Computed values

## ZrZn2Ga [P4/mmm]
r2SCAN results
resistivity at 300 K of a square wire 8 nm wide in r2SCAN, with any correction for spin-orbit coupling: 30.6 μΩ cm
Drude lifetime of the electrons at 300 K in r2SCAN, with any correction for spin-orbit coupling: 14.7 fs
phonon-limited resistivity at 77 K by Ziman's formula in r2SCAN, with any correction for spin-orbit coupling: 2.06 μΩ cm
plasma energy in r2SCAN, with any correction for spin-orbit coupling: 5.04 eV
rise of the phonon-limited resistivity with temperature at 300 K in r2SCAN, with any correction for spin-orbit coupling: 0.361 % per K
ratio of the highest to the lowest resistivity by direction in r2SCAN, with any correction for spin-orbit coupling: 1.26

## Bi2MgO6 [P42/mnm], (213) surface
r2SCAN results
ionization energy: 6.31 eV

## lithium orthothioborate [Pnma]
r2SCAN+D3 results
strongest Raman line above 50 cm⁻¹: 451 cm⁻¹
scattering efficiency of the strongest Raman line above 50 cm⁻¹: 114.0 10⁻⁹ per cm and steradian
scattering efficiency of all the Raman lines above 50 cm⁻¹, longitudinal ones aside: 516.5 10⁻⁹ per cm and steradian
share of the strongest Raman line in the spectrum's area: 22 %
highest vibration at Γ, without the longitudinal shift: 865 cm⁻¹

## Mg4ZnSe5 [Cmc21], (010) surface
r2SCAN results
surface energy: 0.47 J/m2

## Rh4GeAs3 [Pm]
r2SCAN results
spread of the superconducting gap over the Fermi surface in r2SCAN: 70 %
coherence length without defects in r2SCAN: 185 nm
London penetration depth without defects in r2SCAN: 81 nm
product of λ and the phonons' mean square energy: 174 meV²
logarithmic mean energy of the phonons that couple in r2SCAN: 15.4 meV

## LaRu2Ge2 [I4/mmm]
r2SCAN+rVV10 results
highest plasma frequency of any direction: 5.39 eV
difference between the highest and the lowest plasma frequency: 2.21 eV

## Ho3GaS6 [Cmc21]
r2SCAN+rVV10 results
largest acousto-optic figure of merit for longitudinal sound: 8.78 10⁻¹⁵ s³/kg
largest Brillouin figure n⁷p²/ρv: 440.4 10⁻⁹ m² s/kg
change of the mean refractive index with pressure: 10.51 10⁻³ per GPa
largest stress-optic coefficient: 5.80 per TPa

## thorium silicate [I41/amd]
r2SCAN results
lattice thermal conductivity in its best direction at 300 K by the Boltzmann equation in r2SCAN: 17.77 W/(m K)
rise in the lattice thermal conductivity in r2SCAN at 300 K with one isotope of each element: 0.22 %

## CaBe2P2 [P-3m1]
r2SCAN results
energy of formation: -0.86 eV/atom

## hexagonal ErInO3, temperature: 300, mass of: Er, mass: 45.0
Boltzmann equation in r2SCAN, with Er's mass set to 45 results
share of the lattice thermal conductivity that is tunnelling between modes at 300 K by the Boltzmann equation in r2SCAN, with one element's mass changed: 5.10 %
share of the heat-carrying phonons' scattering that is by four-phonon collisions at 300 K by the Boltzmann equation in r2SCAN, with one element's mass changed: 3.0 %
free path beyond which half of the heat is carried at 300 K by the Boltzmann equation in r2SCAN, with one element's mass changed: 69.8 nm
lattice thermal conductivity along a at 300 K by the Boltzmann equation in r2SCAN, with one element's mass changed: 12.33 W/(m K)
lattice thermal conductivity along b at 300 K by the Boltzmann equation in r2SCAN, with one element's mass changed: 12.33 W/(m K)
lattice thermal conductivity along c at 300 K by the Boltzmann equation in r2SCAN, with one element's mass changed: 12.72 W/(m K)

## KSn(SO4)F [P-1]
r2SCAN+rVV10 results
density: 3.58 g/cm³
energy above competing phases: 71 meV/atom
cohesive energy: 4.39 eV/atom

## Ti3AlN [Cmcm]
anisotropic Eliashberg theory in r2SCAN results
superconducting temperature by anisotropic Eliashberg theory in r2SCAN, with any correction for spin-orbit coupling: 0.1 K

## Cs2V5O13 [I4mm]
r2SCAN results
bulk modulus: 19 GPa

## Bi2CdMnO6 [C2/c]
Boltzmann equation in r2SCAN+U results
share of the lattice thermal conductivity that is tunnelling between modes at 300 K by the Boltzmann equation in r2SCAN+U: 19.87 %
mean width of the phonons, as a share of their frequency, at 300 K by the Boltzmann equation in r2SCAN+U: 3.81 %

## BeGeP2 [I-42d]
a thermal average over PBEsol's bands (fitted to HSE06's, with spin-orbit coupling) results
holes' conductivity mass on HSE06's bands: 0.434 mₑ

## Li4CaGa [Imma]
r2SCAN results
remark: relaxed again into space group Imma
phonon-limited resistivity at 300 K along the best direction in r2SCAN: 26.77 μΩ cm

## NaGaVO4 [P2/c]
r2SCAN+U results
remark: the magnetic order is undecided
net moment: 0.00 μB/atom

## UWO5 [P2221]
r2SCAN results
shear modulus: 70 GPa
Young's modulus: 180 GPa

## Hf3C2O [Immm], (011) surface
r2SCAN results
work function: 3.19 eV

## Sr4MnAs4 [P42/nmc]
r2SCAN results
largest atomic moment: 3.37 μB
magnetisation: 0.13 T
size of the spin polarisation at Fermi level: 100 %
lead of parallel spins over the best other order: 32 meV per magnetic atom

## Nb4CrSi3 [I4/mcm]
r2SCAN results
shear modulus: 114 GPa
Young's modulus: 283 GPa

## Rb3Y(BO3)2 [Pnnm]
r2SCAN+rVV10 results
bulk modulus: 79 GPa

## La3Mg7In4 [C2/m], (100) surface
r2SCAN+rVV10 results
work function: 3.11 eV

## Cr8Rh [I4/mmm], (001) surface
r2SCAN results
surface energy: 2.23 J/m2